DFT results

compound & symmetry & system & method & remark & result \\
\hline
N dangling bond (backed by three Ga) near the interface of HfO$_{2}$ on GaN(0001) & - & 1.2 Å into the GaN from interface 2, the N face, (000-1), of GaN against HfO2, total charge 0, reaction: N-H → bare N + H on a nearby anion & HSE06 & one path at one site in one model; not checked against measurements & forward barrier height 2.04 eV; reverse reaction barrier 0.48 eV; total-energy change from initial to final state 1.55 eV \\
zb-ZnO:Li,Al with Li on 25% and Al on 25% of cation sites & - & stress-free, one quasi-random Zn24Li12Al12O48 cell & HSE06 on r²SCAN+rVV10 geometries & not checked against measurements & relative energy with respect to the wurtzite phase 13.9 meV per formula unit \\
amorphous In-Ga-Zn oxide (In:Ga:Zn = 5:1:3) & - & Zn atom (bonded to 5 O; 3.98 Å from the defect) at an O vacancy (charge 0; the missing O was bonded to 2 In and 2 Zn; nearest metals Zn at 1.5 Å, In at 1.9 Å, In at 2.0 Å, Zn at 2.9 Å and Zn at 3.5 Å) & r²SCAN & not checked against measurements; a learned potential made the glass; the structure isn't a minimum in HSE06; with the core hole its sign may differ & Zn 1s BE shift (initial state only) vs. mean Zn BE of the defect-free film -0.26 eV; initial-state contribution to the Zn 1s binding energy shift, referenced to the same atom with no defect present 0.00 eV \\
m-zirconia & - & zirconium-site gallium (Ga$_{\mathrm{Zr}}$), charge +1, spin 1, about C1 symmetry, nucleus: Zr with 7 O at 2.06 to 2.27 Å, 3.72 Å from the atom with the most spin & DD-PBE0 on HSE06 geometries & a lower, rearranged state exists & N↑ − N↓ in the atom's Voronoi cell -0.020 electrons \\
wurtzite gallium nitride & - & complex formed by gallium-site scandium and interstitial nitrogen (Sc$_{\mathrm{Ga}}$–N$_{\mathrm{i}}$), charge +2, spin 1/2, about Cs symmetry, nucleus: Ga with 4 N at 1.94 to 1.96 Å, 3.57 Å from the atom with the most spin & HSE06 & - & e²qQ/h for ⁶⁹Ga -4.89 MHz; η$_{Q}$ 0.86; N↑ − N↓ in the atom's Voronoi cell -0.001 electrons \\
GaN (P63mc) with Sn on 6.25% of the N sites (2.7×10²¹ cm⁻³) & - & periodic array of neutral dopants, at the undoped r2SCAN lattice, no spin-orbit coupling & LAK on r²SCAN geometries & not checked against measurements & unfolded valence-band group velocity relative to the undoped host at the one-hole-per-dopant Fermi level 0.94; retained unfolding weight (valence band, at the level for 1 hole per dopant) 53 %; atom-projected Sn fraction of the valence band at E$_{F}$ for a hole density equal to the dopant density 0.3 %; fraction of undoped valence-band states on the atom that the dopant replaces, at E$_{F}$ for one hole per dopant 4.7 % \\
Ti$_{3}$AlC(001)/monoclinic HfO$_{2}$(001)/Ti$_{3}$AlC(001) & - & O atom (bonded to 1 Ti at 1.99 Å and 2 Hf at 2.00 to 2.21 Å; 3.2 Å from the defect's centre; 1.9 Å into the monoclinic HfO2(001) from the electrode's outer plane) at C on O's site (1.5 Å outside the electrode's outer plane) in a stack & r²SCAN ΔSCF & atoms' shifts narrowly missed their lab check; one small model of the interface; atoms move off their sites; the stack's own moments are left out; the shift's zero is unsure by a few tenths of an eV & O 1s CLS vs. the average BE 3–5.5 Å from the metal in defect-free m-HfO$_{2}$(001) -1.11 eV \\
diamond cubic silicon & #227 & complex formed by substitutional zinc and cobalt at an interstitial site (Zn$_{\mathrm{Si}}$–Co$_{\mathrm{i}}$), charge 0, spin 1/2, about Cs symmetry, nucleus: Si with 4 Si at 2.36 to 2.39 Å and 1 Co at 2.84 Å, 2.84 Å from the atom with the most spin & DD-PBE0 on HSE06 geometries & the ground state is unsure; may be spin-contaminated; the isotropic part lacks core polarization & isotropic part of the ²⁹Si hyperfine tensor -19.7 MHz; anisotropic ²⁹Si hyperfine constant b (A∥ = a + 2b) -1.69 MHz \\
Cl/Ge(001)-(2×1), Cl-covered everywhere but the reaction site & - & reaction SiH3Cl(g) → SiH3* + Cl* (dissociative adsorption) at the two atoms of one dimer (bare Ge and bare Ge), 2.56 nm² cell & transition-state theory on RPBE//r²SCAN+rVV10 & r2SCAN+rVV10 missed its lab check on barriers & log10 of the reaction rate per free site in s⁻¹ from the gas at 1 Torr and 300 °C -5.0; log10 of the reaction rate per free site in s⁻¹ from the gas at 1 Torr and 400 °C -4.0; log10 of the reaction rate per free site in s⁻¹ from the gas at 1 Torr and 500 °C -3.2 \\
outdiffusion of atomic sulfur at the silicon/titanium-terminated Ti$_{5}$Si$_{3}$(0001) surface & - & 2.1 S atoms/nm², from its most stable site 2.15 to 4.3 Å deep to that up to 2.15 Å deep & RPBE + harmonic transition-state theory on rescaled rev-vdW-DF2 geometries and vibrations & not checked against measurements & log₁₀ rate constant (s⁻¹) at 200 °C -25.2; log₁₀ rate constant (s⁻¹) at 300 °C -18.5; log₁₀ rate constant (s⁻¹) at 400 °C -13.9 \\
R3m InGaZnO$_{4}$ with Ta substituted for 4% of the In atoms (4.9×10²⁰ cm⁻³) & - & crystal with Ga and Zn in separate layers, periodic array of neutral dopants, at the undoped r2SCAN lattice, no spin-orbit coupling & r²SCAN & the same calculation in HSE06 missed its lab check & Moss–Burstein shift from rigid-band filling of the pure host to the same electron concentration 1.141 eV; optical effective mass for the same electron doping modeled by a rigid Fermi-level shift in the undoped host 0.415 m₀; unscreened intraband plasma energy ħω_p of the dopant-free host with the Fermi level rigidly shifted to the same electron density 1.81 eV \\
β-Si3N4(0001) with 6.0 OH and 6.0 NH per nm² & - & reaction O-H* + ZnEt2 → O-ZnEt* + C2H6 (first ligand exchange), 1.50 nm² cell & r²SCAN+rVV10 & - & length of the newly formed Zn-O bond in the product 1.81 Å \\
model 4 of SiO$_{2}$ on polar 4H-SiC surfaces & - & C atom (bonded to 1 N at 1.30 Å and 2 C at 1.52 Å; bonded to the added N; 0.7 Å into the 4H-SiC from the interface at the Si face (0001) of 4H-SiC) at a regular C-C bond with added NH (charge +1; spin moment 1 μB; 0.1 Å into the 4H-SiC from the interface at the Si face (0001) of 4H-SiC) in a stack & HSE06 & one small model of the interface; a bond of the stack has broken; the named bond stays whole, and another breaks & IAO atomic charge of carbon in the electronic ground state 0.28 e \\
reaction Ru(tmm)(CO)2* → Ru(tmm)(CO)* + CO* on Al/Ru-terminated RuAl(110) & - & tmm: trimethylenemethane & rev-vdW-DF2 & this method missed its lab check & E$_{a}$ from the adsorbed reactant 0.25 eV \\
HfO2 & Pca21 & La on Hf's site next to a vacancy of O, charge 0, spin 1/2, on the O site with 3 Hf at a mean 2.10 Å, about C1 symmetry, nucleus: O with 4 Hf at 2.12 to 2.24 Å, 2.17 Å from the atom with the most spin & HSE06 & the electron may be partly the host's own & principal component of A(¹⁷O) with the smallest absolute value -8.86 MHz; oxygen-17 hyperfine interaction tensor eigenvalue with the middle absolute value -8.99 MHz; ¹⁷O HFC principal value A$_{ii}$ (greatest in magnitude) -12.4 MHz; core-polarization contribution to the ¹⁷O isotropic hyperfine coupling constant 0.64 MHz \\
a C dangling bond (backed by three Si) with added OH near the interface of Al2O3 on 4H-SiC(0001) & - & 1.1 Å into the 4H-SiC from interface 2, the C face, (000-1), of 4H-SiC against Al2O3 & r²SCAN & one site in one model; the passivant also bonds to other atoms; its depth differs with its charge; this method missed its lab check & O-H bond distance, charge state 0 0.989 Å; harmonic O–H stretching wavenumber in charge state 0 3139 cm⁻¹; anharmonic O-H stretch wavenumber, charge state 0 2771 cm⁻¹; harmonic O-D stretching-mode wavenumber in the 0 charge state 2285 cm⁻¹; O-D local vibrational mode (LVM) frequency with anharmonic correction, charge state 0 2094 cm⁻¹ \\
amorphous gallium-zinc oxide (2:1 Ga:Zn) & - & O atom (bonded to 2 Ga and 1 Zn; 3.50 Å from the defect) at interstitial H (charge -1; as a hydroxyl; nearest metals Zn at 2.3 Å, Ga at 2.4 Å, Ga at 2.5 Å, Zn at 2.6 Å and Ga at 3.3 Å) & r²SCAN & such values missed their lab check; a learned potential made the glass; it may ionize in a larger cell; metals trap two of the electrons; the sign means little, as η is near 1 & ¹⁷O quadrupole coupling constant (C_Q) 5.90 MHz; asymmetry parameter η of the electric field gradient tensor 0.91 \\
gas-phase abstraction Cu(P(CH3)3)Cp + OH → Cu(P(CH2)(CH3)2)Cp + H2O & - & - & transition-state theory with Eckart tunneling on PW6B95-D3(BJ)//ωB97X-D3(BJ) & not checked against measurements; in ωB97M-V at 300 °C it's limited by collisions, so only an upper bound; overstated, as the saddle lies below the reactants & log10(k$_{∞}$/cm³ molecule⁻¹ s⁻¹) at 100 °C -9.3; log10(k$_{∞}$/cm³ molecule⁻¹ s⁻¹) at 200 °C -9.2; log10(k$_{∞}$/cm³ molecule⁻¹ s⁻¹) at 300 °C -9.2; log10(k$_{∞}$/cm³ molecule⁻¹ s⁻¹) at 400 °C -9.2 \\
zirconium silicate & #141 & complex formed by an oxygen vacancy and hydrogen at an interstitial site (V$_{\mathrm{O}}$–H$_{\mathrm{i}}$), charge -2, spin 1/2, about C1 symmetry, nucleus: O with 1 Si at 1.62 Å and 2 Zr at 2.10 to 2.29 Å, 2.29 Å from the atom with the most spin & HSE06 & - & principal component of A(¹⁷O) with the smallest absolute value -0.32 MHz; oxygen-17 hyperfine interaction tensor eigenvalue with the middle absolute value -0.70 MHz; ¹⁷O HFC principal value A$_{ii}$ (greatest in magnitude) -10.5 MHz; core-polarization contribution to the ¹⁷O isotropic hyperfine coupling constant 2.12 MHz \\
hafnium silicate & #141 & complex formed by silicon-site phosphorus and hafnium-site yttrium (P$_{\mathrm{Si}}$–Y$_{\mathrm{Hf}}$), in its lowest form at each charge & HSE06 & not checked against measurements & change in defect formation energy at -1.5% volumetric strain under hydrostatic deformation, charge state -2, Fermi level at the VBM 303 meV; change in defect formation energy at +1.5% volumetric strain under hydrostatic deformation, charge state -2, Fermi level at the VBM -315 meV; change in defect formation energy at -2% biaxial strain in the (001) plane for charge state -2, with the Fermi level at the VBM 389 meV; change in defect formation energy at +2% biaxial strain in the (001) plane for charge state -2, with the Fermi level at the VBM -416 meV; change in defect formation energy at -1% strain under uniaxial stress along [100] for charge state -2, most favorable orientation, Fermi level at the VBM 86 meV; change in defect formation energy at +1% strain under uniaxial stress along [100] for charge state -2, most favorable orientation, Fermi level at the VBM -95 meV \\
amorphous mixed oxide of indium, gallium and zinc in the atomic proportions 2:3:1 & - & In atom (bonded to 6 O; 3.90 Å from the defect) at an O vacancy holding one H (charge +1; as H on metal; the missing O was bonded to 2 In and 2 Ga; nearest metals In at 2.1 Å, Ga at 2.2 Å, Ga at 2.4 Å, In at 2.5 Å and Zn at 2.9 Å) & r²SCAN & not checked against measurements; a learned potential made the glass; without the cell's charged background, about 0.2 eV higher per unit of positive charge; with the core hole its sign may differ & In 1s BE shift (initial state only) vs. mean In BE of the defect-free film -0.37 eV; initial-state contribution to the In 1s binding energy shift, referenced to the same atom with no defect present -0.20 eV \\
B3 aluminum arsenide & - & arsenic-site oxygen (O$_{\mathrm{As}}$), charge +1, C3v symmetry, local vibrational mode: the 4th highest of 5, in a phonon gap & r²SCAN & the structure may be metastable in r2SCAN & mode kinetic energy fraction on Al at 1.94 Å from the defect O atom (3rd highest value among 3 such neighbors) 0.06; angular deviation from ⟨111⟩ of the motion of the oxygen atom in the defect 1 degrees \\
reaction Cu(hfac)2(g) + SiH4(g) → Cu(s) + SiH3OC(CF3)(CHC(CF3)(O))(g) + Hhfac(g) & - & Hhfac: hexafluoroacetylacetone (enol), hfac: hexafluoroacetylacetonate & ωB97M(2) with measured sublimation enthalpies & the same calculation in ωB97M-V missed its lab check & change in enthalpy on reaction, ΔH, at 298 K -1.13 eV \\
OC(O)CHC(O)O(a) → OC(O)CC(O)O(a) + H(a) on the Pt(111) facet & - & - & RPBE//rev-vdW-DF2 & - & E$_{a}$ from the adsorbed reactant 0.66 eV \\
gas-phase oxidative addition Rh(hfac)(CO)2 + N2H4 → Rh(hfac)(NH2)2(CO)2 & - & hfac: hexafluoroacetylacetonate & ωB97X-D3(BJ) & a species has a lower, rearranged form & Δ$_{r}$S(298 K, 1 bar) -153.2 J/(mol K); zero-point vibrational energy contribution to the heat of reaction -3.6 kJ/mol \\
amorphous Ga-Zn oxide (Ga:Zn = 1:5) & - & hydroxyl's H at an O vacancy holding two H (charge +2) & HSE06 on r²SCAN geometries & such values missed their lab check, which had only other elements; a learned potential made the glass; some sites include a lasting rearrangement of the glass & magnitude of the ²H NQCC C_Q, 7-site average 0.278 MHz; magnitude of the ²H NQCC C_Q, lowest of 7 sites 0.202 MHz; highest absolute value of C_Q(²H) across 7 sites 0.307 MHz; standard deviation (1σ) of the magnitude of the ²H quadrupolar coupling constant C_Q over 7 sites 0.037 MHz \\
hydroxylated Al$_{2}$O$_{3}$(0001) of the α phase, with 15.3 bridging OH groups per nm² & - & reaction O-GaEt2* + H2O → O-GaEt(OH)* + C2H6 (co-reactant's ligand exchange; following O-H* + GaEt3 → O-GaEt2* + C2H6; the grafted Ga is bonded to one O and one OH of the surface), 1.37 nm² cell & rev-vdW-DF2//r²SCAN+rVV10 & r2SCAN+rVV10 missed its lab check on barriers & E(TS) − E(adsorbed reactants) 1.05 eV; barrier height measured from the separated reactants 0.41 eV; transition-state energy relative to the adsorbed products 1.76 eV \\
freestanding (010)-oriented Hf$_{0.5}$Zr$_{0.5}$O$_{2}$ thin film 6 cation layers thick, cut from the ferroelectric orthorhombic Pca2_1 phase & - & polar axis c, Hf and Zr in alternate planes, 2×1 cell, bare, doped with 1 Si for Hf per 53 Å² cell, dopants in the second cation layer & one-shot HSE06 on r²SCAN+rVV10 orbitals and geometries & the same calculation in r2SCAN+rVV10 missed its lab check & silicon segregation energy ΔE$_{seg}$ (zero at the film center, negative = more stable) -1.002 eV per Si \\
substitutional Rh at a top-layer Al site of the Al-terminated Al$_{3}$Ta(110) surface & - & - & rev-vdW-DF2 & - & height of Rh relative to the top atomic plane of the clean surface -0.10 Å; off-site displacement of Rh 0.10 Å; nearest-neighbor Rh–Al distance 2.48 Å; nearest-neighbor Rh–Ta distance 2.82 Å; QTAIM charge of Rh -1.98 e; maximum relaxation distance of any host atom 0.14 Å \\
initially bare amorphous InGaZnO4, then modified (added HCl: 6.0 per nm²) & - & recoil ejection of Cl from the surface, kick along the outward normal to the Cl atom, which has 1 Cl-Zn bond to the surface and lies 0.59 Å below the highest atom, 1.16 nm² cell at 0 K & PBEsol on r²SCAN geometries & not checked against measurements; a learned potential made the glass & neutral Cl removal energy at frozen geometry 4.71 eV \\
(101)-oriented alpha-cristobalite SiO$_{2}$ with 4.9 Q3 Si-OH surface sites per nm² & - & band of the rock of CH3 bonded to Si (mixed with the antisymmetric Si-C stretch of CH3 bonded to Si; the 2nd highest in wavenumber of 3 such; 2 modes per cell) at the reacting site before the step O-SiMe3* + SiH2(NEt2)2 → O-SiH2(NEt2)* + SiMe3(NEt2) (earlier: SiMe3(NMe2) binds at O-H and loses NMe2 as HNMe2), 1.6 nm² cell & r²SCAN+rVV10 & not checked against measurements & absolute IR intensity A per cell (E-field perpendicular to the surface) 0.1 km/mol \\
N_O + F near the interface of amorphous SiO$_{2}$ on amorphous InGaZnO$_{4}$ & - & 1.3 Å into the amorphous InGaZnO4 from interface 1 & HSE06 & one site in one model; its depth differs with its charge; not checked against measurements & binding energy (positive if bound) relative to interstitial F 5.1 Å into the amorphous InGaZnO$_{4}$, Fermi level at the CBM of amorphous InGaZnO$_{4}$ -0.20 eV \\